Compound	Case	Method	Remark	Result
Si$_{0.5}$Ge$_{0.5}$(100)(2×1) with one H per dimer atom, after H-to-Cl exchange of 3.3 H/nm²	surface unit cell of 1.23 nm²	HSE06//r²SCAN+rVV10	one random arrangement of the alloy; r2SCAN+rVV10 missed its lab check on level shifts	HOMO level of the slab relative to vacuum -5.93 eV; LUMO level of the slab relative to vacuum -4.15 eV
OH-terminated amorphous SiO$_{2}$ (4.1 OH nm⁻²)	inhibitor layer of pivalic acid (bound by tBuCOOH + OH* → C5H9O2* + H2O), 1.45 nm² slab cell, inhibitor loading 0.7 molecules/nm²	r²SCAN+rVV10	one patch of a glass that a learned potential made; the slab has a lower form	E$_{HOMO}$ − E$_{vac}$ of the slab -7.57 eV; slab CBM vs. vacuum -1.85 eV
amorphous Si$_{3}$N$_{4}$ slab bearing 4.3 NH$_{2}$ and 4.3 NH per square nanometer of surface	etch step (*N)3SiF + HF(g) + NH3(g) → (*N)2SiF2 + *NH + NH3(g) (HF breaking the Si-N back bond, with NH3 as the proton's relay), 1.16 nm² slab cell, reaction at the Si with starting bonds of 1.61 Å to F and 1.74, 1.74 and 1.75 Å to N, of which the 1.74 Å one is cleaved	r²SCAN+rVV10	one patch of a glass that a learned potential made; one site of one small amorphous model; the surface is metastable, as it has a lower form	highest occupied level of the slab relative to the vacuum level before reaction -4.72 eV; energy of the lowest unoccupied state of the initial slab, referenced to vacuum -0.86 eV
initially clean anatase TiO$_{2}$(101) after adsorption of 2.6 HF/nm²	surface unit cell of 1.16 nm²	HSE06//r²SCAN+rVV10	-	HOMO level of the slab relative to vacuum -8.56 eV; LUMO level of the slab relative to vacuum -4.67 eV
F-terminated Si(100)-(2×1) (one F per dimer atom)	etch step (*Ge)(*Si)(*SiF)SiF + HF(g) → (*Ge)(*SiF)SiF2 + *SiH (HF breaking the Si-Si back bond; Ge in place of one of the site's Si neighbours), 1.18 nm² supercell	r²SCAN+rVV10	its k-points omit Γ, so the gap may be too wide	highest occupied level of the slab relative to the vacuum level before reaction -6.74 eV; energy of the lowest unoccupied state of the initial slab, referenced to vacuum -5.31 eV
initially bare Ge(100), with buckled dimers (p(2×2)), after adsorbing 6.3 H per nm²	1.28 nm² cell	r²SCAN+rVV10	this method missed its lab check on level shifts	HOMO level of the slab relative to vacuum -4.92 eV; LUMO level of the slab relative to vacuum -3.54 eV
HF/m-ZrO$_{2}$($\bar{1}$11) at a coverage of 6.8 HF per nm², starting from the clean surface	surface unit cell of 1.33 nm²	HSE06//r²SCAN+rVV10	a rebuilt layer, which a real surface needn't reach	HOMO level of the slab relative to vacuum -8.22 eV; LUMO level of the slab relative to vacuum -3.05 eV
amorphous Si2N2O with 1.7 NH2, 3.4 OH and 3.4 NH per nm²	reaction NH2* + aniline → NHPh* + NH3 (surface group's replacement), 1.18 nm² surface cell	r²SCAN+rVV10	its edge-sharing tetrahedra may be unusually reactive; one patch of a glass that a learned potential made	energy of the slab's highest occupied state with respect to vacuum after reaction and desorption of any gaseous byproduct -5.51 eV; lowest unoccupied energy level of the product slab with respect to vacuum, without any gaseous by-product -1.31 eV; difference in surface-normal dipole per cell, reacted surface without any gaseous product minus the step's starting surface (positive towards the vacuum) 0.04 e Å
AlN (10$\bar{1}$0) facet with one Al–NH$_{2}$ bond per top Al and one N–H bond per top N	reaction N-AlEt2* + H → N-AlEt(CH2CH2)* + H2 (hydrogen abstraction by a radical; following N-H* + AlEt3 → N-AlEt2* + C2H6; the grafted Al is bonded to one N and one NH2 of the surface), 0.93 nm² surface cell	r²SCAN+rVV10	-	highest occupied level of the slab relative to the vacuum level before the reaction -5.56 eV; E$_{LUMO}$ of the slab vs. vacuum (before the step) -1.38 eV; out-of-plane dipole moment change per cell from the starting surface to the transition state (outward positive) -0.18 e Å
amorphous HfO2 with 6.7 OH per nm²	full inhibitor layer of butyl(dimethylamino)dimethylsilane (bound by SiMe2(nBu)(NMe2) + H* → SiC6H15* + C2H7N), 1.19 nm² cell, 2.5 molecules per nm²	r²SCAN+rVV10	one patch of a glass that a learned potential made	E$_{HOMO}$ − E$_{vac}$ of the slab -5.78 eV; slab CBM vs. vacuum -1.39 eV
amorphous Al$_{2}$O$_{3}$ with 7.2 × 10¹⁴ F atoms/cm²	full inhibitor layer of (dimethylamino)trimethylsilane (bound by SiMe3(NMe2) → SiMe3(NMe2)*), 1.11 nm² slab cell, inhibitor loading 0.9 molecules/nm²	r²SCAN+rVV10	one more molecule would fit; one patch of a glass that a learned potential made; the slab has a lower form	E$_{HOMO}$ − E$_{vac}$ of the slab -7.12 eV; slab CBM vs. vacuum -2.51 eV
initially bare wurtzite ZnO(10-10), after adsorbing 0.7 HBr per nm²	1.34 nm² cell	HSE06//r²SCAN+rVV10	-	HOMO level of the slab relative to vacuum -6.86 eV; LUMO level of the slab relative to vacuum -4.30 eV
H-terminated InP(001)-(2×2)	reaction InCl(g) → InCl* (adsorption of a growth species), one H on each dimer, 1.39 nm² cell	r²SCAN+rVV10	its k-points omit Γ, so the gap may be too wide	highest occupied level of the slab (before adsorption, relative to vacuum) -5.05 eV; lowest unoccupied level of the slab (before adsorption, relative to vacuum) -3.59 eV; highest occupied level of the slab (with the molecule adsorbed, relative to vacuum) -4.92 eV; lowest unoccupied level of the slab (with the molecule adsorbed, relative to vacuum) -3.39 eV
monolayer MoS2, after adsorbing 5.7 H per nm²	1.40 nm² cell	HSE06//r²SCAN+rVV10	this coverage is unstable against its neighbours, or a lower structure was missed	HOMO level of the slab relative to vacuum -4.47 eV; LUMO level of the slab relative to vacuum -3.81 eV